Simulation summary

Q: What does r2SCAN give for Ca5YZn6 (Cmmm)?
A: The Re(ε) at 633 nm is -2.6 and the imaginary part of the dielectric constant at a wavelength of 633 nm is 9.2.